Q: What does PBEsol on r2SCAN geometries give for one impact of a neutral 15 eV He atom on clean W(100) surface (incident along the normal, on a line that passes 1.46 Å from W at the top and 1.59 Å from W at the top, slab at 0 K, at the moment of the greatest force on the projectile) (remark: not checked against measurements; one trajectory, not a mean)?
A: The potential energy V (zero for the slab at rest with the projectile far away) is 12.74 eV.